DFT results

## C$_{8}$O$_{4}$Se$_{2}$ (Pnnm)
rVV10 results
hole conductivity effective mass (directional harmonic mean): 0.946 m_e

## Sn2H2Cl4 (P21/c), at 2 GPa
DFT-LDA results
hole conductivity effective mass (directional harmonic mean): 1.164 m_e

## Mg2Al2Se5 (P-3m1), at 3 GPa
DFT-LDA results
hole conductivity effective mass (directional harmonic mean): 0.574 m_e

## Cd$_{3}$BeS$_{2}$Te$_{2}$ (Pm), -1.5% (001) biaxial strain
DFT (r2SCAN) results
hole conductivity effective mass (directional harmonic mean): 0.305 m_e
elastic strain energy: 3.900 meV per atom
average in-plane stress (tensile positive): -1.428 GPa

## AuInS$_{2}$ (P4$_{2}$/m), +0.5% (001) biaxial strain
MGGAC results
remark: doubtful
hole conductivity effective mass (directional harmonic mean): 1.579 m_e

## Ge3Si3N8 (R3), +3% uniaxial strain along [0001], other dimensions held
GLLB-SC results
remark: doubtful
hole conductivity effective mass (directional harmonic mean): 1.526 m_e

## Cd$_{5}$S$_{4}$Se (R3m), -1% (0001) biaxial strain
DFT (r2SCAN) results
hole conductivity effective mass (directional harmonic mean): 0.402 m_e
elastic strain energy: 1.858 meV per atom
average in-plane stress (tensile positive): -0.982 GPa

## Li2BaSiO4 (I-42m), +2% biaxial strain in the (100) plane
hybrid DFT (HSE06) results
remark: doubtful
hole conductivity effective mass (directional harmonic mean): 1.229 m_e

## C2H8N2 (P21/c), at 2 GPa
rVV10 results
remark: doubtful
hole conductivity effective mass (directional harmonic mean): 1.081 m_e

## Cs$_{5}$CuAs$_{2}$ (R-3m)
DFT-LDA results
hole conductivity effective mass (directional harmonic mean): 0.740 m_e

## AlGaPbBr$_{6}$ (R3)
r²SCAN+D3(BJ) results
hole conductivity effective mass (directional harmonic mean): 1.183 m_e

## K2Al2S3Te (C2), on the lattice of Ag2Al2S3Te
MGGAC results
hole conductivity effective mass (directional harmonic mean): 0.952 m_e

## PtSiS (Pca2$_{1}$)
DFT (PBEsol) results
hole conductivity effective mass (directional harmonic mean): 0.389 m_e

## ScGe$_{2}$BiTe$_{5}$ (P3m1)
rev-vdW-DF2 results
hole conductivity effective mass (directional harmonic mean): 0.184 m_e

## Cd4Te2SSe (Cm)
DFT (PBEsol) results
hole conductivity effective mass (directional harmonic mean): 0.173 m_e

## Mg$_{2}$ZnHgSSe$_{3}$ (Pm)
DFT (r2SCAN) results
hole conductivity effective mass (directional harmonic mean): 0.340 m_e

## Tl$_{2}$PdF$_{3}$Br (Amm2), strained +4.5% in shear between [001] and [100]
MS0 results
remark: doubtful
hole conductivity effective mass (directional harmonic mean): 2.195 m_e

## KLaZrSnO6 (I-4), -2% biaxial strain in the (110) plane
DFT (r2SCAN) results
remark: doubtful
hole conductivity effective mass (directional harmonic mean): 1.681 m_e

## Sr$_{2}$LuIn$_{3}$O$_{8}$ (R-3m)
r²SCAN+rVV10 results
hole conductivity effective mass (directional harmonic mean): 2.047 m_e

## C$_{8}$H$_{16}$N$_{2}$O$_{8}$S$_{2}$ (P-1), [001] axis strained uniaxially by -1%
r²SCAN+D3(BJ) results
remark: doubtful
hole conductivity effective mass (directional harmonic mean): 7.169 m_e

## C6H4F8N2O6 (P-1)
r²SCAN+rVV10 results
remark: doubtful
hole conductivity effective mass (directional harmonic mean): 4.963 m_e

## CdMgS$_{2}$ (I-42d)
DFT (PBEsol) results
remark: doubtful: two programs disagree under PBEsol
hole conductivity effective mass (directional harmonic mean): 0.501 m_e

## rhombohedral cesium indium bismuth iodide (Cs2InBiI6) (R3, No. 146), [1-100], [0001] shear strain component = +0.75%
DFT (r2SCAN) results
hole conductivity effective mass (directional harmonic mean): 0.062 m_e

## cubic KMnCl$_{3}$, -1% (111) biaxial strain
HISS results
remark: doubtful
hole conductivity effective mass (directional harmonic mean): 1.033 m_e